First-principles data

formula; case; method; shortest Cr-C distance [Å]; Cr-S distance [Å]
gaseous Cr(CO)5(SMe2)⁻; doublet, in loosely held pieces, anion of: pentacarbonyl(dimethyl sulfide)chromium; ωB97X-D3(BJ); 1.816; 5.026